First-principles data

Compound; Symmetry; Case; Functional; Remark; Result
Ni2As; Fm-3m; -; LDA; -; "density of states within about 0.2 eV of the Fermi level 0.875 states/eV per atom; mean Fermi velocity 4.308 10⁵ m/s"
(110) Sc₄ZrRu₅ surface; P4/mmm; film 9.0 angstroms in thickness; HISS; -; density of states within about 0.2 eV of the Fermi level 0.539 states/eV per atom
(100) YRhPO surface; P4/nmm; film 3.9 angstroms in thickness; PBEsol; doubtful; density of states within about 0.2 eV of the Fermi level 0.868 states/eV per atom
La₃Ga₂Ge₄; -; (001) surface slab, thickness ≈ 8 Å, indices referred to the ordered cell, Sn substituted for the outermost Ga; PBEsol; -; density of states within about 0.2 eV of the Fermi level 0.398 states/eV per atom
In₅Te₂Se₂S; R3m; -; r2SCAN; -; "density of states within about 0.2 eV of the Fermi level 0.347 states/eV per atom; shear modulus (Hill average) 12.72 GPa; Young's modulus (Hill average) 34.34 GPa; elastic constant C11 71.45 GPa; elastic constant C12 38.48 GPa; elastic constant C13 30.81 GPa"
NiCuSn₆; R3̄; -; HSE06; doubtful; density of states within about 0.2 eV of the Fermi level 0.294 states/eV per atom
Pd6Zn2B; -; (111) film, about 9 Å thick (on the ordered crystal's own axes), with Pt for the outermost Pd; r2SCAN; doubtful; density of states within about 0.2 eV of the Fermi level 0.439 states/eV per atom
HfN; P63/mmc; (11-20) surface, 7.9 Å film; PBEsol; -; density of states within about 0.2 eV of the Fermi level 0.331 states/eV per atom
YPtAu₂; I4/mmm; -; r2SCAN; -; "density of states within about 0.2 eV of the Fermi level 0.344 states/eV per atom; mean Fermi velocity 6.848 10⁵ m/s"
(110) Sc₅SnBi₄ surface; I4/m; film 13.2 angstroms in thickness; PBEsol; -; density of states within about 0.2 eV of the Fermi level 0.421 states/eV per atom
BaLaNi2As2; P-3m1; (11-20) surface, 6.2 Å film; HSEsol; -; density of states within about 0.2 eV of the Fermi level 0.684 states/eV per atom
(100) Mg₂Au₂Ag₃ surface; C2/m; film 8.8 angstroms in thickness; LDA; -; density of states within about 0.2 eV of the Fermi level 0.300 states/eV per atom
TaNiB; Cmcm; -; r2SCAN+rVV10; -; density of states within about 0.2 eV of the Fermi level 0.317 states/eV per atom
(112̄0) Y₂SnC surface; P6₃/mmc; film 9.0 angstroms in thickness; r2SCAN; -; density of states within about 0.2 eV of the Fermi level 0.336 states/eV per atom
Cu2Al; I41/amd; (001) surface, 5.6 Å film; HISS; -; density of states within about 0.2 eV of the Fermi level 0.325 states/eV per atom
VPd₂Cu; -; (110) surface slab, approx. thickness 8 Å, Au instead of the outermost Cu; HSE06; -; density of states within about 0.2 eV of the Fermi level 0.443 states/eV per atom
TiTaNbRh; F-43m; (110) surface, 4.5 Å film; GAM; doubtful; density of states within about 0.2 eV of the Fermi level 1.013 states/eV per atom
(112̄0) CuAl₃ surface; R3̄m; film 5.6 angstroms in thickness; optB86b-vdW; doubtful; density of states within about 0.2 eV of the Fermi level 0.349 states/eV per atom
Nb₂RuAl₃; -; (101̄0) surface slab, thickness ≈ 13 Å, indices referred to the ordered cell, Ge substituted for the outermost Al; r2SCAN; -; density of states within about 0.2 eV of the Fermi level 0.586 states/eV per atom
BaZn2; Imma; (110) surface, 10.5 Å film; r2SCAN; -; density of states within about 0.2 eV of the Fermi level 0.605 states/eV per atom
YSc2Hf3N6; C2/m; (010) surface, 14.4 Å film; BEEF-vdW; -; density of states within about 0.2 eV of the Fermi level 0.356 states/eV per atom
(100) Ti₃Sn surface; I4/mmm; film 8.0 angstroms in thickness; r2SCAN+D3(BJ); -; density of states within about 0.2 eV of the Fermi level 1.024 states/eV per atom
Np; P4/nmm; (100) surface, 6.8 Å film; PBEsol; -; density of states within about 0.2 eV of the Fermi level 3.152 states/eV per atom
(101) VCr₄Al surface; P4/mmm; film 5.5 angstroms in thickness; PBEsol; -; "density of states within about 0.2 eV of the Fermi level 0.900 states/eV per atom; spin polarisation near the Fermi level 4.37 %; largest spin moment on one atom 0.471 μB"
(110) MoAs₂ surface; Cmc2₁; film 9.3 angstroms in thickness; optB88-vdW; -; density of states within about 0.2 eV of the Fermi level 0.665 states/eV per atom
(311) L12 VIr₃ surface; -; film 5.7 angstroms in thickness; PBEsol; -; density of states within about 0.2 eV of the Fermi level 1.191 states/eV per atom
AgCu₂; I4/mmm; -; WC; -; "density of states within about 0.2 eV of the Fermi level 0.290 states/eV per atom; mean Fermi velocity 10.26 10⁵ m/s"
(101̄1) RhPd₄ surface; R3̄m; film 4.7 angstroms in thickness; HSE06; doubtful: the average over energy may be far from the value at the Fermi level itself, and can even change the other way; density of states within about 0.2 eV of the Fermi level 0.847 states/eV per atom
Zr₃Fe₂Rh; -; (110) surface slab, parent-cubic {110} orientation, thickness of about 9 Å, with replacement of the outermost iron by nickel; HSE12; -; "density of states within about 0.2 eV of the Fermi level 0.371 states/eV per atom; spin polarisation near the Fermi level 22.38 %; largest spin moment on one atom 2.382 μB"
(100) V₈Au surface; I4/mmm; film 13.3 angstroms in thickness; r2SCAN; doubtful: a missing or small moment may come from starting with too little spin, or none; density of states within about 0.2 eV of the Fermi level 1.196 states/eV per atom
(101̄0) MnAl₆Si₂ surface; P6̄2m; film 17.7 angstroms in thickness; HSE06; -; density of states within about 0.2 eV of the Fermi level 0.235 states/eV per atom
(101̄0) Y₄Zn₃Sn surface; R3̄m; film 5.8 angstroms in thickness; HSEsol; -; density of states within about 0.2 eV of the Fermi level 0.714 states/eV per atom